formula & symmetry & functional & density of states within about 0.4 eV of the Fermi level [states/eV per atom] \\
\hline
rhombohedral WCuAl10 & R-3, #148 & revTPSS & 0.480 \\